DFT results

HSE03 predicts that Sc₂Sb₂Se₃Te₃ in Cm, #8 (at 4.5 GPa) (remark: doubtful: the step to a band edge, which was taken from another method's bands, may not hold here) has a theoretical minimum direct energy gap of 0.545 eV.